Simulation summary

Formula & Symmetry & Case & Functional & Remark & Result \\
\hline
O vacancy with added F near the interface of amorphous Al2O3 on β-Ga2O3(-201) & - & 5.0 Å deep in a-Al2O3, measured from interface 1 & HISS & one site in one model; shallow levels aren't counted & stable charge across the gap of β-Ga2O3 1 e \\
m-HfO2(-111) fluorinated to 18.3 F per nm² & - & ligand transfer F* + SiBr4 → Br* + SiFBr3, which hands Br to a top Hf atom (originally bonded to 5 F and 3 O), cell area 1.31 nm² & rev-vdW-DF2//r²SCAN+rVV10 & r2SCAN+rVV10 missed its lab check on barriers; a higher saddle may lie on the way; a lower path may exist; the starting site has a lower form; the surface is metastable, as it has a lower form & activation barrier (from the adsorbed state) 1.25 eV; transition-state energy (relative to the separated reactants) 0.87 eV; reverse barrier (from the adsorbed products) 0.43 eV \\
one Cl atom on freestanding graphene bearing a divacancy whose 4 pore-rim carbon atoms have been exchanged for N & - & - & r²SCAN+rVV10 & r2SCAN+rVV10 missed the one such barrier measured; a lower site may be missing; the atom probably desorbs more easily than it passes & barrier to pass through the sheet from where it lands 3.05 eV \\
amorphous In-Ga-Zn oxide (In:Ga:Zn = 1:4:1) & - & Ga atom (bonded to 5 O at 1.88 to 2.00 Å), defect-free, quenched sample 8 & HSE06 on r²SCAN geometries & such values missed their lab check; a learned potential made the glass & quadrupole coupling C_Q of ⁷¹Ga 10.1 MHz \\
ferroelectric LiTaO3 & R3c & Mn on Li's site & HSE06 hybrid DFT & this charge state isn't settled & distance from the Mn atom to its nearest neighbour, O (charge +6) 1.85 Å; displacement of the Mn atom from the lattice site (charge +6) 0.41 Å; distance from the Mn atom to its nearest neighbour, O (charge +5) 1.86 Å; displacement of the Mn atom from the lattice site (charge +5) 0.38 Å; distance from the Mn atom to its nearest neighbour, O (charge +4) 1.86 Å; displacement of the Mn atom from the lattice site (charge +4) 0.33 Å \\
decomposition of adsorbed SiClCH3 to adsorbed CH3 and adsorbed SiCl on Co/Si-terminated CoSi2(110) & - & - & RPBE//rev-vdW-DF2 & not checked against measurements & reaction energy (each species adsorbed separately) -0.22 eV \\
elementary step CHCC(O)CHCHCC* + * → CHCCCHCHCC* + O* on Rh(100) & - & - & optB88-vdW//rev-vdW-DF2 & not checked against measurements & reaction energy (each species adsorbed separately) -0.12 eV \\
OH adsorbed on the clean Re(0001) surface & - & not dissociated, surface concentration 0.95E14 cm-2 & RPBE & the same calculation in r2SCAN+rVV10 missed its lab check & adsorption energy (negative if bound) -3.20 eV \\
reaction 1/2 [Cu(Me-amd)]2(g) + 3/2 N2O(g) → Cu(s) + CH3NC(CH3)NCO(g) + H2(g) + 3/2 N2(g) + 1/2 H2O(g) & - & Me-amd: N,N'-dimethylacetamidinate & RPBE//rev-vdW-DF2 & this method missed its lab check, putting depositions too far uphill & electronic reaction energy -2.95 eV; reaction free energy with each gas at 1 bar (200 °C) -4.72 eV; reaction free energy with each gas at 1 bar (300 °C) -5.03 eV; reaction free energy with each gas at 1 bar (400 °C) -5.34 eV \\
Zn7MgSe8 & F-43m & As_Se center, ordered alloy, 16e Wyckoff site, 4-fold Zn coordination, average bond length 2.47 Å & DD-RSH-CAM & a charge may not be stable; this method missed its lab check on levels & emission width at 300 K (electron capture at charge 0) 0.38 eV \\
GaF3(01-12) (5-fold-coordinated site) & - & reaction Ga* + N2H4(g) → Ga(N2H4)* at a top Ga atom (originally bonded to 5 F), cell area 2.01 nm² & ωB97M-V//r²SCAN+rVV10 & not checked against measurements & reaction energy of the ligand's uptake -2.51 eV \\
shorted capacitor of polar (Pca21) Hf0.5Zr0.5O2 (001) on Ti-ended TiN(111) and under Pd(111) & - & 8 cation planes thick, ordered alloy, rock-salt TiN and fcc Pd strained to fit the film, abrupt single-domain model, polarization counted from cubic fluorite, polarized away from the top interface, planes counted from the interface that the polarization points away from & r²SCAN+rVV10 & not checked against measurements; the top electrode is strained by up to 5.4%; the film became distorted at an interface & density of states at the Fermi level in cation plane 1 0.051 per eV per cation; density of states at the Fermi level in cation plane 2 0.0036 per eV per cation; density of states at the Fermi level in cation plane 3 0.00030 per eV per cation; density of states at the Fermi level in cation plane 4 4.3e-05 per eV per cation; density of states at the Fermi level in cation plane 5 0.00029 per eV per cation; density of states at the Fermi level in cation plane 6 0.0057 per eV per cation \\
fragmentation of surface-bound SiHCH2CHCH2 into CH2CHCH2 and SiH adsorbates on NiSi(010) (Ni and Si in the terminating layer, unit cell edges b < a < c) & - & - & harmonic transition-state theory on optB88-vdW//rev-vdW-DF2 & the same calculation in rev-vdW-DF2 missed its lab check on barriers & log10 of the forward rate constant in s⁻¹ (200 °C) 2.6; log10 of the forward rate constant in s⁻¹ (300 °C) 4.4; log10 of the forward rate constant in s⁻¹ (400 °C) 5.7; log10 of the backward rate constant in s⁻¹ (300 °C, per site at unit coverages) 4.8 \\
the aqueous cleavage of the In-N bond of InF2(H2O)-NHIn(OH)2(H2O) (a cluster model of InN) by OH⁻ & - & 3 further explicit waters, etchant at 1 mol/L, hydrolysis & ωB97M-V/SMD//B3LYP-D4 & this method missed its lab check; the metal has fewer neighbors than in many solids, so may react far more easily than its film; the metal may hold too few waters; ωB97M-V's barriers on metals are below measured ones; forms with a further bridge, which can be much lower, were left out & Gibbs energy barrier at 25 °C (largest rise from the reactants or any minimum reached first) 62.9 kJ/mol; log10 of the Eyring rate per bond in s⁻¹ (25 °C, 1 mol/L of etchant) 1.8 \\
product complex (PC) for the ligand exchange SiHCl3(g) + In(CH3)3(g) → SiHCl2CH3(g) + In(CH3)2Cl(g) & - & calculated as a singlet & ωB97X-D3(BJ) & - & entropy at 298 K and 1 bar relative to the separated reactants -161.7 J/(mol K); Cl-In distance (additional bond between the two reactants) 2.83 Å; Cl-In Mayer bond order (additional bond between the two reactants) 0.21; total Hirshfeld charge on the first reactant's atoms -0.18 e \\
V_O defect in the interface region of Al2O3 on Ge(001) & - & 2.5 Å into the amorphous Al2O3 from interface 1, the upper (001) face of Ge against Al2O3, total charge +1, reaction: H in the O vacancy → the vacancy + H on a nearby anion & HSE06 hybrid DFT & one path at one site in one model; an end point may not be fully relaxed; more than one step, with one saddle converged; the path dips below its start; not checked against measurements & forward barrier 2.18 eV \\
the reaction Cu(P(CH3)3)(Cp)* → Cu(Cp)* + P(CH3)3* on Al-terminated θ-CuAl2(001) precovered with 2.7 CH3CH(CH2)CH3 per nm² & - & 1.83 nm² cell & harmonic transition-state theory on rev-vdW-DF2 & this method missed its lab check on clean surfaces' barriers; the surface itself rearranges; the layer rearranges into a higher form than its reference, and a lower one may exist; the search may have missed a lower arrangement of the layer; may be too fast, as any rise to the separated fragments isn't counted & log10 of the reaction probability per collision from the gas (300 °C, if the layer doesn't block it) 0.0 \\
Al3Ni2 & P-3m1 & Hf_Ni center, rich limits from the elemental reference phases or the onset of spontaneous vacancy formation, neglecting secondary compound phases & PBEsol on r²SCAN geometries & not checked against measurements; may not be converged with the cell's size & solution energy (Ni-rich, Hf from bulk Hf) 3.95 eV; solution energy (Al-rich, Hf from bulk Hf) 2.39 eV \\
W(110), with half a layer of O in threefold hollows (2×1) & - & band of the symmetric C-H stretch of CH3 bonded to Si (3 modes per cell) at the reacting site after the step SiMe3(NMe2) → SiMe3* + NMe2*, 1.1 nm² cell & r²SCAN+rVV10 & not checked against measurements; the product may have lower forms & infrared intensity (per cell, field normal to the surface) 9.7 km/mol \\
RhSi & Pnma & oxygen atoms inserted at random interstitial positions, N_defects/N_sites = 12.0/100 & DFT (PBEsol) & a cell changed shape, which a film might not allow & shortest distance from O to the nearest O 2.34 Å; shortest distance from O to the nearest Rh 2.02 Å; shortest distance from O to the nearest Si 1.66 Å; shortest distance from Rh to the nearest Rh 2.61 Å; shortest distance from Rh to the nearest Si 2.23 Å; shortest distance from Si to the nearest Si 2.57 Å \\
TaN & P-6m2 & substrate-free layer, 1.3 nm thick, parallel to the (0001) plane, conduction along [11-20] at 300 K, ordered array of 6.7 hydrogen adatoms per nm² on the upper face of 9 atomic layers ending in tantalum on both sides & PBEsol on rescaled r²SCAN geometries & not checked against measurements; a slightly lower magnetic state may exist & ballistic conductance per width 5.36 G₀/nm; ballistic conductance per cross-sectional area 0.321 ×10¹⁵ S/m²; ratio to the bulk's ballistic conductance per area 6.92; ratio to the bulk's conductivity (at the same constant relaxation time) 5.95 \\
Nb(110) surface carrying 9.8 adsorbed oxygen atoms per nm², with no termination before adsorption & - & reaction 1/2 O2(g) → O(surface), cell area 0.92 nm² & rev-vdW-DF2//r²SCAN+rVV10 & r2SCAN+rVV10 missed its lab check & mean reaction energy (from zero up to this coverage) -4.73 eV; mean reaction energy (from 6.5 per nm² up to this coverage) -4.36 eV \\
3-atom Mg cluster on CH3-terminated Si(111), with one CH3 per top-layer Si atom & - & unreacted with the surface & DFT (PBEsol) & the same calculation in r2SCAN+rVV10 missed its lab check & energy of the heaped or upright form less the flat-lying form 0.10 eV \\
bilayer of GaSe-type Ga2SSe (S-Ga-Ga-Se from the bottom) on PtSe2 in AbC AccA stacking & - & sites labeled bottom to top, uppercase for anions and lowercase for cations, strained to the same lattice parameter & rev-vdW-DF2 & not checked against measurements; sensitive to the choice of valence shells & interlayer spacing between the facing atomic planes 3.038 Å \\
amorphous In-Zn mixed oxide with a molar In-to-Zn ratio of 1:3 & - & O atom (bonded to 4 Zn; 2.63 Å from the defect) at an O vacancy holding one H (charge -1; as H on metal; the missing O was bonded to 1 In and 3 Zn; nearest metals In at 1.7 Å, Zn at 1.9 Å, Zn at 2.0 Å, Zn at 2.2 Å and Zn at 3.1 Å) & LAK on r²SCAN geometries & such values missed their lab check; a learned potential made the glass; it may ionize in a larger cell; metals trap two of the electrons, and in HSE06 such forms are almost never as stable as charge +1 & quadrupole coupling C_Q of ¹⁷O -2.40 MHz \\
H/ZrN(100) with 28.6 H atoms nm⁻² adsorbed on the originally clean surface & - & reaction H(g) → H(surface), cell area 0.84 nm² & r²SCAN+rVV10 & not checked against measurements; a rebuilt layer, which a real surface needn't reach & mean reaction energy (from zero up to this coverage) -2.43 eV \\
WC & P-6m2 & Sc diffusion via vacancies, at a W lattice site with a paired W vacancy, rich limits bounded by the pure elements or by spontaneously forming vacancies, no competing compounds included & r2SCAN meta-GGA & this method missed its lab check; may not be converged with the cell's size; diffusion in real samples may be far faster & activation energy of diffusion with equilibrium vacancies (W-rich) 9.61 eV; activation energy of diffusion with equilibrium vacancies (C-rich) 9.15 eV \\
EtSH adsorbed on bare anatase TiO2(001) & - & not dissociated, surface concentration 0.78E14 cm-2 & r²SCAN+rVV10 & the real surface's reconstruction is left out; the surface is metastable, as it has a lower form; at best metastable, as a reacted form is lower in r2SCAN+rVV10; a bond of the surface opens & net Bader charge on the adsorbate 0.13 e; vacuum level shift on adsorption -0.28 eV \\
1e⁻/1H⁺ reduction of [TiF5(OH)]²⁻ to [TiF5(H2O)]²⁻ in water & - & - & r²SCAN-D4/SMD//B3LYP-D4 with no outer waters & the same calculation in ωB97M-V/SMD missed its lab check; the method's mean absolute error on like measurements is 0.26 V & standard reduction potential vs SHE -1.24 V \\
H2O2* → 2 OH* on Pt(111) & - & - & rev-vdW-DF2 & this method missed its lab check & activation barrier from the adsorbed reactant 0.14 eV; energy of the transition state relative to the gas-phase reactant -0.36 eV \\
bare RuAl(110) & - & ordered monolayer of the carboxylic acid C9H18O2 (R-COOH → RCOO* + ½ H2, R = octyl) & rev-vdW-DF2 & not checked against measurements; r2SCAN+rVV10's magnetism here may be an artefact; a small difference, which magnifies errors & reaction energy per added molecule (on going from 3.19 to 3.99 per nm², negative if favourable) -2.4 eV; reaction energy per added molecule (on going from 3.99 to 5.32 per nm², negative if favourable) -2.0 eV \\
a-InGaZnO (In:Ga:Zn = 2:1:3) & - & O atom (bonded to 1 In and 3 Zn; 2.76 Å from the defect) at an O vacancy holding one H (charge +1; as H on metal; the missing O was bonded to 3 In and 1 Zn; nearest metals In at 2.0 Å, In at 2.1 Å, Zn at 2.5 Å, In at 2.6 Å and Zn at 3.2 Å) & r2SCAN meta-GGA & not checked against measurements; a learned potential made the glass; without the cell's charged background, about 0.2 eV higher per unit of positive charge; with the core hole its sign may differ & initial-state O 1s binding-energy shift (relative to its element's mean in the defect-free film) 0.23 eV; initial-state O 1s binding-energy shift (relative to the same atom without the defect) 0.09 eV \\